First-principles data

Zr3SbN in Cmcm, No. 63, neutral vacant nitrogen site (Vac_N) | r²SCAN | change of the net moment by a vacancy: 0.00 μB
Sr2DyTaO6 in P21/c, neutral O vacancy | r²SCAN (remark: 4f moments left out) | change of the net moment by a vacancy: 0.00 μB
Pb5Bi2Se8 in P-3m1, neutral Se vacancy | r²SCAN+rVV10 | change of the net moment by a vacancy: 0.00 μB
CdAg4Ge2S7 in Cc, No. 9, neutral vacant cadmium site (Vac_Cd) | r²SCAN | change of the net moment by a vacancy: 0.00 μB
MnScGe in Pnma, No. 62, neutral vacant manganese site (Vac_Mn) | r²SCAN | change of the net moment by a vacancy: 3.7 μB
CuKTe2 in P4/nmm, No. 129, neutral vacant copper site (Vac_Cu) | r²SCAN+rVV10 | change of the net moment by a vacancy: 0.00 μB
Pt3La4Te in P63/mmc, No. 194, neutral vacant platinum site (Vac_Pt) | r²SCAN | change of the net moment by a vacancy: 0.00 μB
Al6Sr2O11 in Pnnm, No. 58, neutral vacant oxygen site (Vac_O) | r²SCAN | change of the net moment by a vacancy: 0.00 μB
Ca3HoPd4 in Im-3m, neutral Ca vacancy | r²SCAN (remark: 4f moments left out) | change of the net moment by a vacancy: 0.00 μB
IrNi2Nb in Cmcm, No. 63, neutral vacant niobium site (Vac_Nb) | r²SCAN | change of the net moment by a vacancy: 1.38 μB
SmNa3Br6 in R3, No. 146, neutral vacant samarium site (Vac_Sm) | r²SCAN+rVV10 (remark: 4f moments left out) | change of the net moment by a vacancy: 1 μB
Au4Sr3Si4 in Immm, No. 71, neutral vacant strontium site (Vac_Sr) | r²SCAN | change of the net moment by a vacancy: 0.00 μB
Al2Zn3S6 in R3, No. 146, neutral vacant sulfur site (Vac_S) | r²SCAN | change of the net moment by a vacancy: 0.00 μB
Ta2ErN4 in Cmcm, No. 63, neutral vacant nitrogen site (Vac_N) | r²SCAN (remark: 4f moments left out) | change of the net moment by a vacancy: 0.00 μB
AlV4C3 MAX phase in P63/mmc, No. 194, neutral vacant carbon site (Va_C) | r²SCAN | change of the net moment by a vacancy: 0.00 μB
rutile germanium dioxide, neutral vacant germanium site (Vac_Ge) | r²SCAN | change of the net moment by a vacancy: 0.00 μB
Ag4LiSb in Cmmm, No. 65, neutral vacant lithium site (Vac_Li) | r²SCAN | change of the net moment by a vacancy: 0.00 μB
Ba2ZnMoO6 in Fm-3m, neutral O vacancy | r²SCAN (remark: unsure) | change of the net moment by a vacancy: 0.00 μB
Pm4TlTe3 in Cmmm, No. 65, neutral vacant thallium site (Vac_Tl) | r²SCAN+rVV10 (remark: 4f moments left out) | change of the net moment by a vacancy: 0.00 μB
Zr3TeCl7 in P3m1, No. 156, neutral vacant zirconium site (Vac_Zr) | r²SCAN+rVV10 | change of the net moment by a vacancy: -4 μB
Sn3Ag2Sr3 in Cmcm, No. 63, neutral vacant tin site (Vac_Sn) | r²SCAN+rVV10 | change of the net moment by a vacancy: 0.00 μB
MgGa2GeN4 in Pmn21, neutral N vacancy | r²SCAN | change of the net moment by a vacancy: 1 μB
Ti4ScN5 in Immm, No. 71, neutral vacant nitrogen site (Vac_N) | r²SCAN | change of the net moment by a vacancy: 0.00 μB
V4CrFe3O16 in P2/m, No. 10, neutral vacant chromium site (Va_Cr) | r²SCAN+U | change of the net moment by a vacancy: 6 μB